r2SCAN+U+rVV10 gives Cl5Fr3Mn in I4/mcm a ΔH_f of -2.05 eV per atom.
r2SCAN+U predicts that Co2F6Fe in C2/m has an elastic modulus c44 of 38.9 GPa, an elastic modulus c55 of 44.8 GPa, an elastic modulus c66 of 28.9 GPa, an elastic modulus c15 of 8.1 GPa, an elastic modulus c25 of -0.4 GPa and an elastic modulus c35 of 0.9 GPa.
r2SCAN gives CrGa2Ru4Sc in P4/mmm a CIELAB lightness L* of 80, a redness (a*) of 0.00, a b* value of -2 and a metric chroma C*_ab of 2.
HSE06 predicts that PdRh4Ru2 in R-3m has a theoretical energy band gap of 0.00 eV.
r2SCAN predicts that B18La2Sr in P4/mmm has a Bader partial charge averaged over Sr sites of 1.51 e, a Bader partial charge averaged over La sites of 1.78 e and a Bader partial charge averaged over B sites of -0.28 e.
r2SCAN predicts that Ba3Cu3Si2 in R-3m (remark: metallic, and in good metals electrons carry most of the heat) has a PBEsol Wiedemann-Franz electronic thermal conductivity κ_el at 300 K of 11 W/mK, a Pugh's ductility index (B/G) of 2.39, a compressional wave velocity of 3.58 km/s, a shear-wave speed c_s of 1.86 km/s, a Debye-averaged speed of sound of 2.08 km/s, a Θ_D of 212 K and a minimum lattice contribution to the thermal conductivity of 0.48 W/mK.
r2SCAN predicts that Ni6Si2Tm3 in Im-3m has a n(Tm 5d) per atom summed over filled states of 2.3, a band center ε_5d − E_F of occupied Tm states of -2.70 eV, a n(Ni 3d) per atom summed over filled states of 8.9, a band center ε_3d − E_F of occupied Ni states of -2.24 eV, a n(Si 3p) per atom summed over filled states of 3.2 and a band center ε_3p − E_F of occupied Si states of -3.96 eV.
r2SCAN predicts that CsNaO6V2 in C2/c has a splitting of the top two valence bands of 0.00 eV.
HSE06 gives Y3Te2 in R-3m a maximum magnitude of the atomic-sphere moment μ(Y) of 0.12 μ_B.
r2SCAN gives AlPtRh2 in Cmmm a ΔH_f of -0.56 eV per atom.
r2SCAN predicts that Ni9Si3Y in C2/m has a mean Y Bader volume of 13.1 Å³, a mean Ni Bader volume of 11.8 Å³ and a mean Si Bader volume of 11.3 Å³.
r2SCAN gives GaNi2Zr in P6_3/mmc a real part of the dielectric function at 633 nm of 7.0 and an absorptive part ε_2 of the complex permittivity for 633 nm light of 12.